Calculated properties

r2SCAN meta-GGA gives monoclinic ErLiO₂ a bulk modulus of 118 GPa. r2SCAN meta-GGA predicts that CaMg3Au4 (P4/mmm) has a bulk modulus of 78 GPa. r2SCAN meta-GGA gives BaIrSn2Ge (I4mm) a bulk modulus of 72 GPa. r2SCAN+rVV10 predicts that BiSc₄Sb₂Te (#10) has a bulk modulus of 70 GPa. r2SCAN meta-GGA predicts that NbGa₃Ba₃Si₂O₁₄ (#150) has a bulk modulus of 99 GPa. r2SCAN+U gives VKHBP₂O₉ (#2) a bulk modulus of 68 GPa. r2SCAN meta-GGA predicts that Rh4AgIn5 (P4/mmm) has a bulk modulus of 136 GPa. r2SCAN meta-GGA predicts that Ca₂SiB₂O₇ (#113) has a bulk modulus of 155 GPa. r2SCAN meta-GGA gives intermetallic Mg₃Pt₂Ag (#123) a bulk modulus of 102 GPa. r2SCAN meta-GGA predicts that TiPd6Cu (P4/mmm) has a bulk modulus of 186 GPa. r2SCAN meta-GGA gives Ba8IrAu2 (C2/m) a bulk modulus of 16 GPa. r2SCAN meta-GGA gives the silver gold chromium selenide AgAuCr₂Se₄ (#187) a bulk modulus of 66 GPa. r2SCAN meta-GGA predicts that intermetallic Mg₇Zr (#139) has a bulk modulus of 46 GPa. r2SCAN+rVV10 gives InBa₂SbO (#11) a bulk modulus of 36 GPa. r2SCAN meta-GGA gives Sr2PdGa3 (P-6m2) a bulk modulus of 51 GPa. r2SCAN meta-GGA gives intermetallic Ta₅Rh₄Pd (#123) a bulk modulus of 248 GPa.